- C16H20FeLiN (P-1): HSE06 calculated minimum direct energy gap 4.72 eV, calculated E_gap with SO coupling 4.71 eV
- Ti2Ce3N6 (I4/mmm): r²SCAN average volume per atom 13.6 Å³/atom
- CaPtSn2 (Cmcm): r²SCAN calculated E_g 0.00 eV
- Fe5HoP3 (Pnma): r²SCAN average volume per atom 13.2 Å³/atom
- Ga2MgO4 (R3m): r²SCAN energy separation ΔE to the next valence band 0.02 eV
- AlLa2 (Pnma): r²SCAN mean net atomic charge of La from Bader analysis 0.82 e, mean net atomic charge of Al from Bader analysis -1.64 e
- SnRb4SiTe6 (P1): r²SCAN+rVV10 mean net atomic charge of Rb from Bader analysis 0.80 e, mean net atomic charge of Sn from Bader analysis 0.79 e, mean net atomic charge of Si from Bader analysis 0.92 e, mean net atomic charge of Te from Bader analysis -0.82 e
- PdErAs (Pnma): HSE06 (remark: 4f levels left out) calculated E_g 0.00 eV
- GaCd2AgTe4 (I-42m): r²SCAN+rVV10 shifted to the HSE06 gap calculated E_onset − E_g 0.10 eV, direct absorption onset at α = 10 μm⁻¹ 2.46 eV, α at 589 nm (direct transitions only) 5.6 per μm, ideal solar cell efficiency η (thickness L = 0.5 μm, direct absorption) 29.6 %
- HfNi2GeO6 (R3): HSE06 largest sphere-integrated Ni moment magnitude 1.69 μB
- InRhEr4 (F-43m): r²SCAN colour parameter L* 75, CIELAB a* (+ red, − green) 0.00, CIELAB b* (+ yellow, − blue) -8, CIELAB chroma C* 8
- Cu3Mg2Ge (P63/mmc): r²SCAN real part of the dielectric function at 633 nm -1.7, absorptive part ε_2 of the complex permittivity for 633 nm light 28
- ZrBi2S5 (Cmcm): r²SCAN+rVV10 electron band mass 0.78 m0
- alluaudite Na2Fe3P3O12: r²SCAN+U formation enthalpy -2.30 eV atom⁻¹
- Bi2Sc5Sb2 (Cmce): r²SCAN DOS(E_F) 0.44 per eV per atom
- NbZr3C4 (R-3m): r²SCAN average interband ε₂ between 800 and 2500 nm 17
- FrPd2O3 (R-3m): r²SCAN shifted to the HSE06 gap real part of the refractive index at 589 nm with the electric field perpendicular to c 2.77, index of refraction for c-polarized light (589 nm) 2.17
- PdHgCs2Cl6 (I4/mmm): r²SCAN+rVV10 energy separation ΔE to the next valence band 0.53 eV
- Ta2Pr5O12 (C2/m): r²SCAN shifted to the HSE06 gap refractive index n_b at 589 nm 1.67, index of refraction for c-polarized light (589 nm) 1.86, refractive index n at 589 nm for polarisation normal to (100) 2.12
- Sn2Mg2Sr (P4/nmm): r²SCAN real part of the dielectric function at 633 nm 14, absorptive part ε_2 of the complex permittivity for 633 nm light 19
- IrMgNd2O6 (P21/c): r²SCAN shifted to the HSE06 gap static index of refraction (electronic only) 2.45, clamped-ion dielectric permittivity ε(∞) 6.02, real part of the complex refractive index at 589 nm 1.06, long-wavelength birefringence 0.242, birefringence at 589 nm 0.343, direct absorption onset at α = 1 μm⁻¹ 1.53 eV
- Ta14NbRh (Cmmm): r²SCAN unscreened free-electron (Drude) plasma energy 5.38 eV, minimum Drude plasma frequency over polarization directions 4.18 eV, lowest plasmon energy 22.15 eV, Q_LSP (−ε′/ε″) at 633 nm 0.36, solar absorptance at zero transmittance 33 %, T_lum (film thickness 10 nm) 26 %
- AuAgTeSe3 (P21/m): r²SCAN+rVV10 average QTAIM atomic volume of Ag 21.6 Å3, average QTAIM atomic volume of Au 22.3 Å3, average QTAIM atomic volume of Te 28.2 Å3, average QTAIM atomic volume of Se 25.8 Å3
- Cs2ZnOsC6N6 (Fm-3m): r²SCAN hydrostatic pressure coefficient of the energy gap 3.2 meV/GPa, calculated V(dE_g/dV) -0.21 eV, calculated direct-gap volume deformation potential a_V -0.61 eV, K 64.2 GPa
- Pd2NiAgO6 (C2/m): r²SCAN+U G 25.1 GPa, elastic modulus (E) 68.0 GPa, Poisson's ratio 0.36, mass density 6.00 g/cm^3, K 64.7 GPa, universal anisotropy index A^U 21
- Ca3Mg2V3O12 (I41/acd): r²SCAN+U shifted to the HSE06 gap calculated E_onset − E_g 0.08 eV, direct absorption onset at α = 10 μm⁻¹ 5.32 eV, α at 589 nm (direct transitions only) 0.13 per μm, ideal solar cell efficiency η (thickness L = 0.5 μm, direct absorption) 10.7 %
- Cu11As3 (Amm2): r²SCAN nearest-neighbour spacing d(Cu–Cu) 2.53 Å, NN Cu–As separation 2.56 Å
- Sc6IrAu5 (Cmmm): r²SCAN average QTAIM atomic volume of Sc 10.7 Å3, average QTAIM atomic volume of Ir 27.9 Å3, average QTAIM atomic volume of Au 26.9 Å3
- AlZn3Zr2 (Pmm2): r²SCAN colour parameter L* 75, CIELAB a* (+ red, − green) -1, CIELAB b* (+ yellow, − blue) 7, CIELAB chroma C* 7
- Ga7RhCa2 (P-4m2): r²SCAN nearest-neighbour spacing d(Ga–Ga) 2.49 Å, NN Rh–Ga separation 2.53 Å, NN Ca–Ga separation 3.18 Å
- Ni5Ti3 (Ibam): r²SCAN average QTAIM atomic volume of Ti 9.5 Å3, average QTAIM atomic volume of Ni 14.1 Å3
- UGaLiCl6 (P-31c): r²SCAN+U NN Li–Cl separation 2.60 Å, NN U–Cl separation 2.64 Å, NN Ga–Cl separation 3.01 Å